hexagonal Rh6SrSbAs3 (P-6m2, No. 187), neutral antisite antimony on the rhodium sublattice (11-fold site), 33-atom host supercell, chemical potentials taken from the elemental phases / PBEsol / formation energy 2.71 eV
Sc2Rh3Ga (P-3m1), neutral Sc vacancy (site 1 of 3), 36-atom cell, from the pure elements / PET-MAD-S 1.6 (machine-learned potential) / formation energy 3.44 eV
tetragonal AlGa2Sc2 (P4/mbm, No. 127), neutral aluminum vacancy, 30-atom host supercell, chemical potentials taken from the elemental phases / r2SCAN+SOC (remark: doubtful: it includes the strain energy of another functional's geometry) / formation energy 2.11 eV
orthorhombic GaInNAs (Pmm2, No. 25), neutral gallium vacancy, 32-atom host supercell, chemical potentials taken from the elemental phases / r2SCAN+SOC (remark: doubtful: it includes the strain energy of another functional's geometry) / formation energy 1.71 eV
orthorhombic PtYSi (Pnma, No. 62), neutral platinum vacancy, 24-atom host supercell, chemical potentials taken from the elemental phases / PBEsol / formation energy 3.25 eV
monoclinic Al6NAsSb4 (C2, No. 5), neutral antimony vacancy (site 4 of 4), 36-atom host supercell, chemical potentials taken from the elemental phases / HSE06 (remark: doubtful: it includes the strain energy of another functional's geometry) / formation energy 2.62 eV
rhombohedral SnSi3C (R3m, No. 160), neutral silicon vacancy (site 1 of 6), 40-atom host supercell, chemical potentials taken from the elemental phases / PBEsol / formation energy 1.89 eV
LaBiO3 (R-3), neutral Bi-on-La antisite, 30-atom cell, from the pure elements / PET-OMat-S (machine-learned potential) / formation energy 5.65 eV
trigonal Zn3Cd3S2Se4 (P3m1, No. 156), neutral sulfur vacancy (next to 4 Cd), 48-atom host supercell, chemical potentials taken from the elemental phases / vdW-DF-cx (remark: doubtful: it includes the strain energy of another functional's geometry) / formation energy 2.75 eV
trigonal V6Ge2P (P31m, No. 157), neutral antisite vanadium on the germanium sublattice, 27-atom host supercell, chemical potentials taken from the elemental phases / rev-vdW-DF2 (remark: doubtful: it includes the strain energy of another functional's geometry) / formation energy 1.06 eV
tetragonal Pt2CaB2C (I4/mmm, No. 139), neutral carbon vacancy, 30-atom host supercell, chemical potentials taken from the elemental phases / r2SCAN / formation energy 1.05 eV
monoclinic ordered Hg0.5Zn0.5S (Pm, No. 6), neutral sulfur vacancy (site 4 of 6), 24-atom host supercell, chemical potentials taken from the elemental phases / PET-OMAD-S (machine-learned potential) / formation energy 2.22 eV
Rb2SeF4Br2 (I4/mmm), neutral Se vacancy, 36-atom cell, from the pure elements / SevenNet-l3i5 (machine-learned potential) / formation energy 2.86 eV
tetragonal In5Pt (I4/mcm, No. 140), neutral platinum vacancy, Pt-rich case, periodic cell with 24 atoms / PBEsol (remark: doubtful) / formation energy 1.77 eV
Fe13Ga9 (C2/m), neutral Fe vacancy (site 4 of 6), 44-atom cell, Fe-rich / MACE-MPA-0 (machine-learned potential) / formation energy 0.98 eV
tetragonal Al5Rh4Ti (P4/mmm, No. 123), neutral aluminum vacancy (site 2 of 3), 40-atom host supercell, chemical potentials taken from the elemental phases / r2SCAN / formation energy 2.66 eV
trigonal Cu2SrSe2 (P-3m1, No. 164), neutral strontium vacancy, 45-atom host supercell, chemical potentials taken from the elemental phases / r2SCAN / formation energy 4.06 eV
SnGe13 (P1), neutral Sn interstitial, 28-atom cell, Sn-rich / PBEsol (remark: doubtful: a label or description may not fit the structure that was computed) / formation energy 3.21 eV
Au2Ag (Pnma), neutral Au-on-Ag antisite, 24-atom cell, Au-rich / LDA (remark: doubtful: it includes the strain energy of another functional's geometry) / formation energy 0.01 eV
trigonal In6N5As (P31m, No. 157), neutral antisite arsenic on the indium sublattice (site 2 of 3), 36-atom host supercell, chemical potentials taken from the elemental phases / r2SCAN / formation energy 2.33 eV
tetragonal CoHfSi (P4/nmm, No. 129), neutral hafnium vacancy, 24-atom host supercell, chemical potentials taken from the elemental phases / LDA (remark: doubtful: it includes the strain energy of another functional's geometry) / formation energy 4.51 eV
Ba2CuF6 (Cmce), neutral F vacancy (5-fold site), 36-atom cell, from the pure elements / SevenNet-0 (machine-learned potential) / formation energy 2.89 eV
monoclinic ordered PbZr0.5Ti0.5O3 (Cm, No. 8), neutral oxygen vacancy (next to 1 Pb, 1 Ti and 1 Zr), 40-atom host supercell, chemical potentials taken from the elemental phases / HSE06 / formation energy 5.07 eV
cubic IrNbMg2 (F-43m, No. 216), neutral iridium vacancy, 64-atom host supercell, chemical potentials taken from the elemental phases / optB88-vdW (remark: doubtful: it includes the strain energy of another functional's geometry) / formation energy 5.25 eV